## O vacancy with added 2 H near the interface of SiO2 on Si0.75Ge0.25(001) strained to Si, 0.3 Å into the Si0.75Ge0.25 from interface 1
HISS results
remark: one site in one model; shallow levels aren't counted
lowest-energy charge state over the entire Si0.75Ge0.25 bandgap: 0.00 e